Computed values

When K$_{2}$MnCl$_{4}$Br$_{2}$ (space group I4/mmm) (biaxial ε$_{∥}$ = +1.2%, (001) plane) is calculated with EV93, the maximum site-projected spin moment is 3.021 μ_B.

We ran HSE06 on Mg2EuAs2 (space group P-3m1) and found that its maximum site-projected spin moment is 6.969 μ_B.

We ran PBEsol on BaRhAsO6 (space group P312) and found that its maximum site-projected spin moment is 0.891 μ_B.

We ran HSEsol on VSnS$_{2}$Se$_{2}$ (space group P$\bar{3}$m1) (biaxial ε$_{∥}$ = +1%, (0001) plane) and found that its maximum site-projected spin moment is 1.423 μ_B.

When MnTa2O6 (space group C2/m) is calculated with HSE06, the maximum site-projected spin moment is 4.612 μ_B.

We ran M06-SX on CrIn$_{2}$SbO$_{8}$ (space group Cmmm) (lattice fixed to that of MoIn$_{2}$SbO$_{8}$) and found that its maximum site-projected spin moment is 1.635 μ_B.

We ran PBEsol+U on Cu$_{2}$NiZrO$_{4}$ (space group P2/m) and found that its maximum site-projected spin moment is 1.778 μ_B.

When Ag2CoSnS4 (space group I-42m) (+1.6% biaxial strain in the (100) plane, other dimensions held) is calculated with r2SCAN+rVV10, the maximum site-projected spin moment is 2.462 μ_B.